Simulation summary

compound & space group & case & theory & result \\
\hline
W3B & Cmcm & (041) surface & r2SCAN & E_vac − EF 4.45 eV \\
Sr3Ga2O6 & No. 139 & - & r2SCAN & single-particle level of the hole polaron measured from the VBM 0.82 eV; EST(h⁺) 0.241 eV \\
V2Cr3Si3 & No. 72 & (011) facet & r2SCAN & surface formation energy 2.05 J m⁻² \\
Ru4AlGe3 & No. 123 & (110) facet & r2SCAN & E_vac − EF 4.78 eV \\
Zr5GeSb3 & No. 193 & (10-10) facet & the study of adsorption in HSE06+D4 (starting from r2SCAN's structures) & adsorption energy of hydrogen from HSE06 with the D4 dispersion correction -1.19 eV; adsorption energy of sulfur from HSE06 with the D4 dispersion correction -3.11 eV; ΔE_H* − ΔE_S* at the HSE06-D4 level 1.92 eV \\
Zr2V2FeCo & No. 12 & - & r2SCAN & shear modulus G 58 GPa; Young's modulus E 154 GPa \\
IrAl31Bi16Sb16 & C2 & - & r2SCAN+rVV10 & net magnetization 0.00 μB/atom \\
ordered Mg0.5Cd0.5Te & No. 115 & - & r2SCAN+rVV10 & area fraction of {001} facets in the Wulff shape 5 % \\
Ba2InRuO6 & No. 164 & (01-11) facet & r2SCAN & E_vac − EF 4.01 eV \\
ZnV2O6 & C2/m & (111) surface & r2SCAN & surface formation energy 0.66 J m⁻² \\
Cu2ZnSiTe2S2 & C2 & - & r2SCAN & theoretical minimum vertical gap between the valence and conduction bands 1.03 eV \\
FeGa4 & No. 229 & - & r2SCAN & shear modulus G 56 GPa; Young's modulus E 139 GPa \\